First-principles data

Q: What does r2SCAN on HSE06 geometries give for Si on Hf's site next to Si on Hf's site in monoclinic HfO2 (space group P21/c) (charge +1, spin 1/2, about C1 symmetry, nucleus: Si with 5 O at 1.70 to 1.89 Å, part of the defect, 1.75 Å from the atom with the most spin) (remark: the isotropic part lacks core polarization)?
A: The isotropic ²⁹Si hyperfine coupling a is 18.8 MHz and the axial ²⁹Si hyperfine coupling b (A∥ = a + 2b) is -0.59 MHz.

Q: What does PBEsol on HSE06 geometries give for the complex formed by an aluminum-on-silicon substitution and fluorine at an interstitial site in 4H-SiC (4H polytype, charge -1, spin 1/2, on the hexagonal site of Si, about C1 symmetry, nucleus: Si with 1 F at 1.83 Å and 4 C at 1.90 to 1.93 Å, 1.9 Å from the atom with the most spin) (remark: this charge is never the stable one; the isotropic part lacks core polarization)?
A: The isotropic ²⁹Si hyperfine coupling a is 16.8 MHz and the axial ²⁹Si hyperfine coupling b (A∥ = a + 2b) is 0.69 MHz.

Task: estimate the r2SCAN on HSE06 geometries result for the complex formed by a substitutional gold impurity and vanadium at an interstitial site in diamond cubic Si (charge +2, spin 1, about C2v symmetry, nucleus: Si with 4 Si at 2.34 to 2.42 Å and 1 V at 2.47 Å, 2.47 Å from the atom with the most spin, mean of 2 alike) (remark: rough, as it's sensitive to the k-mesh; the isotropic part lacks core polarization).
Answer: isotropic ²⁹Si hyperfine coupling a 23.5 MHz and axial ²⁹Si hyperfine coupling b (A∥ = a + 2b) 1.14 MHz

Q: What does DD-PBE0 on HSE06 geometries give for C on N's site next to Si on N's site in β-Si3N4 (space group P63/m) (charge -1, spin 1/2, on the N site with 3 Si at a mean 1.73 Å and the N site with 3 Si at a mean 1.73 Å, about C1 symmetry, nucleus: Si with 3 N at 1.74 to 1.79 Å and 1 C at 1.86 Å, 2.79 Å from the atom with the most spin) (remark: this charge is never the stable one; the isotropic part lacks core polarization)?
A: The isotropic ²⁹Si hyperfine coupling a is -12.9 MHz and the axial ²⁹Si hyperfine coupling b (A∥ = a + 2b) is -4.72 MHz.

Q: What does r2SCAN on HSE06 geometries give for the complex formed by a lanthanum-on-hafnium substitution and hydrogen at an interstitial site in zircon-type HfSiO4 (charge +1, spin 1/2, about C1 symmetry, nucleus: Si with 4 O at 1.61 to 1.66 Å, 2.83 Å from the atom with the most spin) (remark: the defect's images may have set the spin's place; the isotropic part lacks core polarization)?
A: The isotropic ²⁹Si hyperfine coupling a is 13.8 MHz and the axial ²⁹Si hyperfine coupling b (A∥ = a + 2b) is -0.52 MHz.

Q: What does r2SCAN on HSE06 geometries give for the complex formed by a magnesium-on-silicon substitution and copper at an interstitial site in alpha-quartz SiO2 (charge +2, spin 3/2, about C1 symmetry, nucleus: Si with 4 O at 1.59 to 1.68 Å, 1.68 Å from the atom with the most spin) (remark: the isotropic part lacks core polarization)?
A: The isotropic ²⁹Si hyperfine coupling a is 11.4 MHz and the axial ²⁹Si hyperfine coupling b (A∥ = a + 2b) is 0.24 MHz.

Q: What does DD-PBE0 on HSE06 geometries give for the complex formed by a nitrogen-on-oxygen substitution and an oxygen-site vacancy in zircon-type ZrSiO4 (charge 0, spin 1/2, about Cs symmetry, nucleus: Si with 4 O at 1.63 to 1.65 Å, 5.54 Å from the atom with the most spin) (remark: this charge is never the stable one; the isotropic part lacks core polarization)?
A: The isotropic ²⁹Si hyperfine coupling a is -11.2 MHz and the axial ²⁹Si hyperfine coupling b (A∥ = a + 2b) is -0.48 MHz.

Task: estimate the r2SCAN on HSE06 geometries result for the complex formed by a silicon-on-boron substitution and a boron-site vacancy in c-BN (charge -1, spin 1/2, about Cs symmetry, nucleus: Si with 4 N at 1.62 to 1.74 Å, part of the defect, 3.97 Å from the atom with the most spin) (remark: the isotropic part lacks core polarization).
Answer: isotropic ²⁹Si hyperfine coupling a -1.32 MHz and axial ²⁹Si hyperfine coupling b (A∥ = a + 2b) -0.64 MHz

Q: What does PBEsol on HSE06 geometries give for a vanadium-on-silicon substitution in sinoite (Si2N2O) (charge -1, spin 1, about C1 symmetry, nucleus: Si with 1 O at 1.63 Å and 3 N at 1.67 to 1.74 Å, 3.02 Å from the atom with the most spin) (remark: the isotropic part lacks core polarization)?
A: The isotropic ²⁹Si hyperfine coupling a is -16.4 MHz and the axial ²⁹Si hyperfine coupling b (A∥ = a + 2b) is -0.93 MHz.